DFT results

r²SCAN run on underdense amorphous InGaZnO4 of density 4.75 g/cm³, Ga atom (bonded to 4 O; 3.66 Å from the defect) at an O vacancy holding one H (charge +1; as H on metal; the missing O was bonded to 1 In, 1 Ga and 2 Zn; nearest metals Zn at 1.7 Å, Zn at 1.9 Å, Ga at 2.2 Å, In at 2.5 Å and Zn at 3.1 Å) (remark: such values missed their lab check; a learned potential made the glass; the sign means little, as η is near 1) finished: ⁷¹Ga quadrupole coupling C_Q (eQV_zz/h) = -27.9 MHz, electric-field-gradient (EFG) asymmetry η = 0.92
r²SCAN run on amorphous-phase Ga2O3, Ga atom (with a share of the trapped electrons; neighbours O at 1.90, 1.91 and 1.96 Å; nearest metal Ga at 2.49 Å; 1.59 Å from the defect) at an O vacancy holding one H (charge -1; as H on metal; the missing O was bonded to 3 Ga; nearest metals Ga at 1.6 Å, Ga at 1.6 Å, Ga at 2.1 Å, Ga at 3.3 Å and Ga at 3.4 Å) (remark: such values missed their lab check; a learned potential made the glass; metals trap two of the electrons, and in HSE06 such forms are almost never as stable as charge +1) finished: ⁷¹Ga quadrupole coupling C_Q (eQV_zz/h) = -28.6 MHz, electric-field-gradient (EFG) asymmetry η = 0.21